Simulation summary

Task: estimate the PBEsol result for ScIr2Hf (Fm-3m).
Answer: density of states within about 0.2 eV of the Fermi energy 0.775 states/eV per atom and Fermi velocity averaged over the Fermi surface 4.918 10⁵ m/s

Task: estimate the PBEsol result for SnAu$_{2}$Sb (P4/mmm) (uniaxial strain ε = +0.8% along [110]).
Answer: density of states within about 0.2 eV of the Fermi energy 0.441 states/eV per atom, Fermi velocity averaged over the Fermi surface 11.43 10⁵ m/s, strain energy 0.826 meV atom⁻¹ and σ$_{uniaxial}$ (tensile > 0) 1.384 GPa

Task: estimate the PBEsol result for a 2D sheet of TaS$_{2}$ (uniaxial ΔL/L$_{0}$ = +1.2% along the in-plane direction orthogonal to a shortest lattice vector).
Answer: density of states within about 0.2 eV of the Fermi energy 0.763 states/eV per atom, strain energy 1.423 meV atom⁻¹ and 2D uniaxial stress σ (positive in tension) 1.283 N/m

Task: estimate the HSE12s result for PuNi3 (Pm-3m) (remark: doubtful).
Answer: density of states within about 0.2 eV of the Fermi energy 1.313 states/eV per atom, DOS spin polarization near E$_{F}$ 89.08 % and largest local spin magnetic moment μ$_{spin}$ 4.638 μ_B

Q: What does PBEsol give for KCs$_{5}$P$_{2}$ (P$\bar{6}$m2)?
A: The density of states within about 0.2 eV of the Fermi energy is 0.198 states/eV per atom.

Task: estimate the r2SCAN result for W$_{2}$Nb$_{5}$ (R$\bar{3}$m) (lattice parameters set to V$_{5}$W$_{2}$ values).
Answer: density of states within about 0.2 eV of the Fermi energy 0.658 states/eV per atom, isotropic shear modulus μ (Hill approximation) 115.4 GPa, polycrystalline Young's modulus (Hill) 318.5 GPa, elastic stiffness coefficient c$_{11}$ 580.1 GPa, elastic stiffness coefficient c$_{12}$ 374.6 GPa and elastic stiffness coefficient c$_{13}$ 363.9 GPa

Task: estimate the LDA result for LaPdAs (P-6m2).
Answer: density of states within about 0.2 eV of the Fermi energy 0.304 states/eV per atom and Fermi velocity averaged over the Fermi surface 3.550 10⁵ m/s

Task: estimate the M06-SX result for AlNi$_{4}$Hf$_{2}$Mg (P$\bar{3}$m1) (+1% isotropic strain within the (10$\bar{1}$0) plane).
Answer: density of states within about 0.2 eV of the Fermi energy 0.367 states/eV per atom